Calculated properties

compound & case & method & remark & average bond length in cation layer 1 from the surface with the higher vacuum level [angstrom] & average bond length in cation layer 2 from the surface with the higher vacuum level [angstrom] & average bond length in cation layer 3 from the surface with the higher vacuum level [angstrom] & average bond length in cation layer 4 from the surface with the higher vacuum level [angstrom] & average bond length in cation layer 5 from the surface with the higher vacuum level [angstrom] & average bond length in cation layer 6 from the surface with the higher vacuum level [angstrom] \\
\hline
free-standing ZrO$_{2}$ slab (parent phase: tetragonal P42/nmc, orientation: (001), cation layers: 6) & indexed with a = 3.6 Å, b = 3.6 Å, c = 5.2 Å, coverage of 3 H$_{2}$O per 26 Å² on each surface & r2SCAN+rVV10 & not checked against measurements; the film left that phase as it relaxed, and what it became depends on the search; some molecules are loosely bound and turn easily; sensitive to the arrangement of H & 2.119 & 2.125 & 2.129 & 2.130 & 2.142 & 2.131 \\